Calculated properties

When RbGaBr6 (P1, #1) is calculated with HSEsol (remark: doubtful), the orientationally averaged effective hole mass (harmonic average) is 2.609 mₑ.
When C16H10ZnN4O2 (P-1, #2) (-2.4% axial strain in the [100] direction) is calculated with r²SCAN+D3(BJ) (remark: doubtful: the cell isn't fully relaxed), the orientationally averaged effective hole mass (harmonic average) is 2.186 mₑ, the total energy per atom referenced to zero strain is 0.038 meV/atom and the uniaxial stress (tension positive) is -0.105 GPa.